First-principles data

We ran r2SCAN on the (001) Hf2TiC3 surface (I4/mmm) (13.5 Å thick film) and found that its DOS near E_F (about ±0.2 eV) is 0.131 states/eV per atom. We ran WC on a thin film exposing the (001) face of IrCoSi2 (thickness of about 9 Å, with substitution of the outermost Ir by Ru) and found that its work function is 4.6 eV. When Al4Sb3N (P-43m) is calculated with PBEsol, the volume is 23 Å3/atom. When Si8Ge6SnC (Cm) is calculated with BLYP (remark: doubtful: it includes the strain energy of another functional's geometry), the E_form is 0.3 eV/atom.